First-principles data

ordered In₀.₂₅Al₀.₇₅As (No. 215), vanadium incorporated on the In sublattice, an ordered alloy by r²SCAN => net atomic charge of V from Bader analysis, defect charge state +1 1.29 e, net atomic charge of V from Bader analysis, defect charge state 0 1.25 e, net atomic charge of V from Bader analysis, defect charge state -1 1.12 e